Cr₄GeSe₈ [F4̄3m, cubic] was studied in r2SCAN, where its volume equals 22.2 Å³/atom.

A (110)-oriented surface of ordered Mg₀.₅Zn₀.₅SnSb₂ [I4̄, tetragonal] was studied in r2SCAN+rVV10, where its surface energy γ equals 0.80 J/m².